## dissociative electron attachment to gas-phase AsH2(OH) producing AsH2⁻ and OH
r2SCAN-D4//ωB97X-D3(BJ) results
remark: not checked against measurements
thermochemical reaction threshold ΔE(0 K): 1.96 eV

## oxygen vacancy (V_O) in a-In2O3, model 5 (180 atoms/cell), Fermi level at E_C, reservoir ½O2
hybrid DFT (HSE06) results
remark: a learned potential made the glass; not checked against measurements
site-minimum formation energy, charge +2: 0.74 eV
site-minimum formation energy, charge 0: 2.24 eV

## gaseous LaCl2(SMe), name: dichloro(methanethiolato)lanthanum
ωB97M-V//ωB97X-D3(BJ) results
remark: not checked against measurements
vertical IE: 9.20 eV
adiabatic IE with rearrangement upon ionization: 8.31 eV
electron affinity (vertical): 1.08 eV
AEA: 1.20 eV
vertical detachment energy of the anion: 1.28 eV

## amorphous ternary oxide containing indium and gallium in a mole ratio of 1 to 1, O atom (bonded to 1 In and 3 Ga; to 1 In and 2 Ga without the defect; 3.07 Å from the defect) at an O vacancy (charge +2; the missing O was bonded to 1 In and 2 Ga; nearest metals Ga at 1.8 Å, In at 2.3 Å, Ga at 2.7 Å, Ga at 2.8 Å and In at 3.2 Å)
LAK on r2SCAN geometries results
remark: such values missed their lab check; a learned potential made the glass; includes a lasting rearrangement of the glass
C_Q(¹⁷O): -2.82 MHz

## bare W(110) surface, reaction MoCl5 → MoCl4* + Cl* at a full inhibitor layer of tris(dimethylamino)(methyl)silane (bound by SiMe(NMe2)3 → SiC5H15N2* + C2H6N*; 1.3 per nm²), less one molecule per cell,, supercell area 1.48 nm², p_gas = 10 Pa
transition-state theory on r2SCAN+rVV10 results
remark: not checked against measurements; other bonds change too; with estimated vibrations
decadic logarithm of the reverse reaction rate constant, k in s⁻¹, at 400 °C: 6.8

## Sr-doped Pbcn HfO2 (3.12 cat.% Sr) with compensating O vacancies on 1.56% of O sites, epitaxial constraint: polar phase (001), biaxial strain -2%, orientation of lowest energy for this phase, 1 SQS, Hf31SrO63
HSE06 on r2SCAN+rVV10 geometries results
remark: not checked against measurements
total energy difference with respect to the Pca2_1 ferroelectric film: -20.7 meV per formula unit

## amorphous ternary oxide containing indium and zinc in a mole ratio of 1 to 1, Zn atom (bonded to 4 O; 2.54 Å from the defect) at an O vacancy holding two H (charge +2; as one H on metal and a hydroxyl; the missing O was bonded to 3 In and 1 Zn; nearest metals Zn at 1.9 Å, In at 2.2 Å, In at 2.2 Å, In at 2.7 Å and Zn at 3.3 Å)
LAK on r2SCAN geometries results
remark: such values missed their lab check; a learned potential made the glass; the structure isn't a minimum in HSE06
⁶⁷Zn quadrupole coupling constant (C_Q): 10.0 MHz

## amorphous In-Ga-Zn oxide (In:Ga:Zn = 4:1:1), O atom (bonded to 4 In; 2.75 Å from the defect) at an O vacancy holding one H (charge +1; as H on metal; the missing O was bonded to 3 In and 1 Ga; nearest metals In at 2.1 Å, Ga at 2.2 Å, In at 2.3 Å, In at 2.7 Å and Zn at 3.0 Å)
DFT (r2SCAN) results
remark: not checked against measurements; a learned potential made the glass; without the cell's charged background, about 0.2 eV higher per unit of positive charge; with the core hole its sign may differ
initial-state contribution to the O 1s binding energy shift from the average over O atoms in the defect-free film: 0.19 eV
ΔE_B(O 1s, initial state) with respect to the same site in the defect-free cell: 0.16 eV

## moly disilicide [I4/mmm, no. 139], substrate-free layer, 1.19 nm thick, parallel to the (101) plane, 12-atomic-layer slab, Si-terminated on both sides, unrelaxed spacing of 0.99 Å to the subsurface Mo layer
DFT (r2SCAN) results
remark: this method missed its lab check on elements' work functions
work function: 5.07 eV

## wurtzite AlN co-doped with Mg (25% of cation sites) and Ta (12.5% of cation sites), (0001)-oriented film at 0% biaxial strain, single Al30Mg12Ta6N48 special quasirandom structure
r2SCAN+rVV10 results
N effective coordination number: 3.8
mean bond length around N: 1.932 angstrom

## oxygen vacancy (V_O) in amorphous indium gallium zinc oxide with In:Ga:Zn = 1:4:1, averaged over samples
r2SCAN + transition-state theory results
remark: a learned potential made the glass; not checked against measurements
log10 defect diffusivity (cm²/s), 100 °C, E_F at conduction band minimum, trapping at q = 0: -20.4
log10 defect diffusivity (cm²/s), 200 °C, E_F at conduction band minimum, trapping at q = 0: -16.4
log10 defect diffusivity (cm²/s), 300 °C, E_F at conduction band minimum, trapping at q = 0: -13.9
log10 defect diffusivity (cm²/s), 400 °C, E_F at conduction band minimum, trapping at q = 0: -12.1

## a-Si3N4 with 4.3 NH2 sites and 4.3 NH sites per nm² of surface, Br atom (in Br3Hf; bonded to Hf; accepting an H bond from N; one of 2 alike) of reacted HfBr4 (split into Br3Hf (on N) and Br (on Si)), surface coverage 0.86 nm⁻²
r2SCAN+rVV10 results
remark: one small patch, and a learned potential made the glass; the surface is metastable, as it has a lower form; other products may be lower
d(Br–Hf): 2.51 angstrom
H-to-acceptor distance in the hydrogen bond received from nitrogen: 2.53 angstrom
vertical distance above the highest heavy atom of the adsorbate-free surface: 1.4 angstrom

## the reaction [NiCl2]2(g) + 7/5 Si2H6(g) → Ni2Si(s) + 2/5 SiHCl3(g) + 7/5 SiCl2(g) + 4 H2(g)
rev-vdW-DF2 results
remark: this method missed its lab check, putting depositions too far uphill
ZPE-uncorrected reaction energy (electronic energies only): -5.00 eV
Gibbs free energy of reaction at 200 °C and 1 bar partial pressure of each gas: -6.72 eV
Gibbs free energy of reaction at 300 °C and 1 bar partial pressure of each gas: -7.04 eV
Gibbs free energy of reaction at 400 °C and 1 bar partial pressure of each gas: -7.36 eV

## L12 scandium trialuminide
DFT-PBEsol results
remark: not checked against measurements
electron-phonon coupling strength λ: 0.193
transport e-ph coupling strength λ_tr: 0.199
ω_ln (log-averaged phonon frequency): 29.2 meV

## monoclinic zirconium oxide [P21/c, no. 14], Ta(Zr), at the chemical-potential limit giving the lowest formation energy, Δμ(Ta) = -0.09 eV, Δμ(Zr) = -2.66 eV (elemental references)
r2SCAN with HSE06 band edges results
remark: not checked against measurements
formation energy (charge +1, Fermi level at VBM): -3.91 eV
formation energy (charge -1, Fermi level at VBM): 5.68 eV
formation energy for E_F in the middle of the band gap: -1.31 eV

## gaseous AlF2⁻, singlet, anion of: aluminium difluoride
ωB97X-D3(BJ) results
harmonic vibrational frequency of mode 1 of 3 (ascending order): 256 cm⁻¹
harmonic vibrational frequency of mode 2 of 3 (ascending order): 631 cm⁻¹
harmonic vibrational frequency of mode 3 of 3 (ascending order): 653 cm⁻¹

## atomic F adsorbed on GaN(10-10), with one OH on each top Ga and one H on each top N, coverage 1.01 per nm²
HSE06-D3//r2SCAN+rVV10 results
remark: not checked against measurements; a bond of the surface opens
energy of adsorption, negative when adsorption is favorable: -1.52 eV
ΔE_ads relative to ½ F2(g): -0.75 eV

## Σ17(223)[1-10] STGB in fcc Au
r2SCAN + Landauer transport results
remark: this method missed its lab check
ASR (area-specific resistance): 0.203 fΩ m²
R̄: 14.8 %
Landauer–Büttiker conductance per unit area: 0.7261 ×10¹⁵ S/m²

## amorphous In-Ga-Zn oxide (In:Ga:Zn = 1:1:2), O atom (bonded to 2 In and 2 Zn at 1.91 to 2.28 Å), defect-free, quenched sample 3
LAK on r2SCAN geometries results
remark: such values missed their lab check; a learned potential made the glass
C_Q(¹⁷O): -2.54 MHz

## the aqueous cleavage of the Si-N bond of Si(NHSiH3)3-NH2 (a cluster model of silicon nitride) by water (helped by H2SO4), 3 further explicit waters, etchant at 1 mol/L, its parts already together, associative path
ωB97M-V/C-PCM//B3LYP-D4 results
remark: this method missed its lab check
fourth transition-state free energy with respect to infinitely separated reactants (silicon–nitrogen bond cleavage, 25 °C): -9.8 kJ/mol
product-complex free energy at 25 °C, referenced to the free reactants: -84.0 kJ/mol

## gas-phase dissociative electron attachment e⁻ + TeEtF → TeEt + F⁻
PBE0-D3(BJ)//ωB97X-D3(BJ) results
remark: not checked against measurements
thermochemical reaction threshold ΔE(0 K): 0.25 eV

## wurtzite GaN containing 20.8 at.% scandium relative to total cations, cell and ions relaxed to zero stress, one Ga38Sc10N48 SQS cell, single ferroelectric domain
DFT (LDA) results
remark: not checked against measurements
second-order elastic constant C11: 311 GPa
second-order elastic constant C12: 144 GPa
second-order elastic constant C13: 122 GPa
second-order elastic constant C33: 294 GPa
second-order elastic constant C44: 80 GPa

## unsupported (110) nanosheet of 12 cation layers taken from cubic rock-salt ZnO (Fm-3m), pristine surface
r2SCAN+rVV10 results
remark: the same calculation in HSE06 missed its lab check; the k-mesh can miss a band edge
ionization energy from the bulk VBM averaged over both surfaces: 5.66 eV

## PH(a) → H(a) + P(a) dissociation step on the Ni/Si-terminated NiSi(111) facet
optB88-vdW//rev-vdW-DF2 results
remark: not checked against measurements
reaction energy with each species adsorbed separately: -0.91 eV